First-principles data

When Mn at the Zn position (MnZn) in ordered Cd₀.₅Zn₀.₅Te in P-4m2, tetragonal (1/8 substitution) is calculated with PBEsol, the computed widest gap in the density of states around E_F is 0.742 eV and the computed energy gap between occupied and unoccupied states is 0.742 eV.
We ran HSE12 on Ca₂GeS₄ in P2₁, monoclinic and found that its computed widest gap in the density of states around E_F is 3.965 eV and its computed energy gap between occupied and unoccupied states is 3.965 eV.
We ran GW (G0W0 from r²SCAN) on P substituting for Se (site 2 of 2) in SeO2 in Pmc21 (1 in 8) and found that its computed widest gap in the density of states around E_F is 3.892 eV and its computed energy gap between occupied and unoccupied states is 3.892 eV.
We ran HSE06 on a neutral Sr-site vacancy (VSr) in BaSr₂S₃ in P-3m1, trigonal (24-atom supercell) and found that its computed widest gap in the density of states around E_F is 3.015 eV, its computed energy gap between occupied and unoccupied states is 0.000 eV, its M_tot per cell is 2 μB and its max. atomic spin moment m_s is 0.311 μB.
We ran PBEsol on Te at the S position (TeS) in zinc-blende cadmium monosulfide in F-43m, cubic (1/16 substitution) and found that its computed widest gap in the density of states around E_F is 0.901 eV and its computed energy gap between occupied and unoccupied states is 0.901 eV. Measurements on undoped CdS (sphalerite, F-43m) find a band gap of 2.42 eV (298 K).
We ran HSE06 on Br at the Se position (BrSe) in KLi₂SbSe₄ in I-42m, tetragonal (1/16 substitution) (remark: doubtful) and found that its computed widest gap in the density of states around E_F is 0.768 eV.
When a neutral Ba-site vacancy (VBa) in BaMg₂P₂ in I4/mmm, tetragonal (45-atom supercell) is calculated with r²SCAN, the computed widest gap in the density of states around E_F is 1.143 eV and the computed energy gap between occupied and unoccupied states is 0.000 eV.
We ran HSE06 on Cl substituting for S (next to 6 Pb) in Pb6SnS7 in R-3 (1 in 28) (remark: doubtful: the k-mesh, or the interpolation on it, may be too coarse) and found that its computed widest gap in the density of states around E_F is 0.684 eV.